DFT results

## CsFeAlH6 (cesium iron aluminum hydride) (space group P312)
r2SCAN+rVV10 results
formation energy: -0.23 eV per atom